{"formula": "AlH(CH3) adsorbed on an aluminum-terminated Al3Ta(110) slab precovered with 17.9 tantalum atoms per nm²", "case": "cell cross-section 1.4 nm^2", "xc": "rev-vdW-DF2", "remark": "an adsorbed state may be short-lived", "shortest adsorbate-to-substrate Al–Ta bond distance [Å]": 2.81, "shortest adsorbate-to-substrate C–Ta bond distance [Å]": 2.42, "shortest adsorbate-to-substrate H–Ta bond distance [Å]": 1.94, "adsorbate Al–C bond length [Å]": 2.11, "longest carbon-hydrogen bond length in the adsorbate [Å]": 1.14, "adsorbate Al–H bond length [Å]": 1.80}